Simulation summary

Formula & Symmetry & Case & Method & Remark & Result \\
\hline
tetragonal Au2AgZn & P4/mmm & at 12 GPa & PBEsol & - & volume 15.0 Å³ per atom \\
LuSc3S3O4 & Amm2 & - & PBEsol & doubtful: the cell and its end members may not have kept one structure & energy of mixing from Lu4S3O4 and Sc4S3O4 in the Amm2 structure 16.24 meV/atom \\
triclinic H2AlBr5 & P1 & - & HSE06+D3(BJ) & - & bulk modulus 7 GPa \\
tetragonal AgInSn2 & P4/mmm & - & HISS & - & elastic Debye temperature 127.0 K \\
tetragonal MgCdS2 & P4/mmm & - & LDA (VWN) & - & calculated band gap 0.00 eV \\
rhombohedral Cd4Zn3S5Te2 & R3m & - & r2SCAN & doubtful: the gap is so narrow that the bands may be crossed or inverted & calculated smallest direct gap 0.061 eV \\
GePb2Si2C4Sn & P1 & +1% uniaxial strain along [001] & OFR2 & - & calculated band gap 0.42 eV \\
triclinic NaLiNi2O4 & P-1 & - & PBEsol & - & formation energy -1.23 eV per atom \\
trigonal HfSSe & P3m1 & under biaxial strain of +1% in the (0001) plane & r²SCAN+D3(BJ) & - & lattice constant a 3.727 Å; lattice constant c 24.07 Å; density 6.639 g/cm³; mean distance to the nearest neighbour 2.602 Å; shortest distance from S to its first shell of neighbours 2.549 Å; longest distance from S to its first shell of neighbours 2.563 Å \\
LiLu2TaO6 & P21/c & - & MACE-MPA-0 (machine-learned potential) & - & shear modulus (Hill average) 61.13 GPa; Young's modulus (Hill average) 151.9 GPa; Poisson's ratio (Hill average) 0.242; longitudinal speed of sound in a polycrystal 4.534 km/s; transverse speed of sound in a polycrystal 2.644 km/s; elastic Debye temperature 381.0 K \\
PtRh & Pmmn & - & r2SCAN & - & volume 14.6 Å³ per atom \\
trigonal MgYAlSn2 & P3m1 & - & r2SCAN & - & lowest optical phonon at the zone centre (negative if imaginary) 79.29 cm⁻¹ \\